Computed values

| crystal | symmetry | theory | result |
|---|---|---|---|
| monoclinic C6H16Cl2N2O3 | #4 | r²SCAN+rVV10 and r²SCAN | electron Frohlich coupling 3.80; electron polaron binding 150 meV; electron polaron mass 2.6 m_e; hole Frohlich coupling 9.71; mean longitudinal polar phonon 37 meV |
| triclinic NaP2S6Tb | #2 | r²SCAN | nearest neighbours (P–S) 2.01 Å; nearest neighbours (Tb–S) 2.79 Å; nearest neighbours (Na–S) 2.86 Å |